Formula  Method  Remark  Result
GaSb₀.₅₆₂₅As₀.₄₃₇₅/Al₀.₆₂₅Ga₀.₃₇₅As₀.₃₇₅Sb₀.₆₂₅ interface, pseudomorphic on InP(001)  HSE06 with spin–orbit coupling  -  conduction-band offset (Al0.625Ga0.375As0.375Sb0.625 minus GaSb0.5625As0.4375) 0.476 eV; valence-band offset (GaSb0.5625As0.4375 minus Al0.625Ga0.375As0.375Sb0.625) 0.216 eV; theoretical band gap of GaSb0.5625As0.4375 0.693 eV; theoretical band gap of Al₀.₆₂₅Ga₀.₃₇₅As₀.₃₇₅Sb₀.₆₂₅ 1.384 eV
Al₀.₇₅In₀.₂₅Sb/AlSb₀.₉₃₇₅As₀.₀₆₂₅ interface, pseudomorphic on GaSb(001)  HSE06 with spin–orbit coupling  -  conduction-band offset (AlSb0.9375As0.0625 minus Al0.75In0.25Sb) 0.014 eV; valence-band offset (Al0.75In0.25Sb minus AlSb0.9375As0.0625) 0.226 eV; theoretical band gap of Al0.75In0.25Sb 1.262 eV; theoretical band gap of AlSb0.9375As0.0625 1.502 eV
SrHfO₃/PbTi₀.₅Sn₀.₅O₃ interface, pseudomorphic on Sr₀.₅Pb₀.₅Zr₀.₇₅Hf₀.₂₅O₃(001)  a dielectric-dependent hybrid with spin–orbit coupling  this method failed a lab check: barrier for electrons  conduction-band offset (PbTi0.5Sn0.5O3 minus SrHfO3) -2.317 eV
GaAs/Al₀.₃₁₂₅Ga₀.₆₈₇₅As₀.₈₁₂₅P₀.₁₈₇₅ interface, pseudomorphic on GaAs(110)  HSE06 with spin–orbit coupling  -  conduction-band offset (Al₀.₃₁₂₅Ga₀.₆₈₇₅As₀.₈₁₂₅P₀.₁₈₇₅ minus GaAs) 0.287 eV; valence-band offset (GaAs minus Al₀.₃₁₂₅Ga₀.₆₈₇₅As₀.₈₁₂₅P₀.₁₈₇₅) 0.245 eV; theoretical band gap of GaAs 1.304 eV; theoretical band gap of Al₀.₃₁₂₅Ga₀.₆₈₇₅As₀.₈₁₂₅P₀.₁₈₇₅ 1.836 eV
Si0.875Sn0.125/Si0.15625Ge0.84375 on Si0.25Ge0.75(001)  HSE06 with spin–orbit coupling  -  conduction-band offset (Si₀.₁₅₆₂₅Ge₀.₈₄₃₇₅ minus Si₀.₈₇₅Sn₀.₁₂₅) 0.477 eV; valence-band offset (Si₀.₈₇₅Sn₀.₁₂₅ minus Si₀.₁₅₆₂₅Ge₀.₈₄₃₇₅) -0.346 eV; theoretical band gap of Si₀.₈₇₅Sn₀.₁₂₅ 0.768 eV; theoretical band gap of Si₀.₁₅₆₂₅Ge₀.₈₄₃₇₅ 0.899 eV
In0.6875Al0.3125As0.25P0.75/InP on InP(001)  HSE06 with spin–orbit coupling  -  conduction-band offset (InP minus In₀.₆₈₇₅Al₀.₃₁₂₅As₀.₂₅P₀.₇₅) -0.299 eV; valence-band offset (In₀.₆₈₇₅Al₀.₃₁₂₅As₀.₂₅P₀.₇₅ minus InP) 0.040 eV; theoretical band gap of In₀.₆₈₇₅Al₀.₃₁₂₅As₀.₂₅P₀.₇₅ 1.644 eV; theoretical band gap of InP 1.384 eV
Ga₀.₄₃₇₅Al₀.₅₆₂₅N/In₀.₀₆₂₅Al₀.₆₂₅Ga₀.₃₁₂₅N interface, pseudomorphic on GaN(0001)  HSE06 with spin–orbit coupling  -  conduction-band offset (In0.0625Al0.625Ga0.3125N minus Ga0.4375Al0.5625N) -0.113 eV; theoretical band gap of Ga0.4375Al0.5625N 4.217 eV; theoretical band gap of In₀.₀₆₂₅Al₀.₆₂₅Ga₀.₃₁₂₅N 4.174 eV
In₀.₇₅Al₀.₂₅As₀.₉₃₇₅P₀.₀₆₂₅/Al₀.₅₆₂₅In₀.₄₃₇₅As interface, pseudomorphic on InP(001)  HSE06 with spin–orbit coupling  -  conduction-band offset (Al0.5625In0.4375As minus In0.75Al0.25As0.9375P0.0625) 0.400 eV; valence-band offset (In0.75Al0.25As0.9375P0.0625 minus Al0.5625In0.4375As) 0.192 eV; theoretical band gap of In₀.₇₅Al₀.₂₅As₀.₉₃₇₅P₀.₀₆₂₅ 0.936 eV; theoretical band gap of Al0.5625In0.4375As 1.528 eV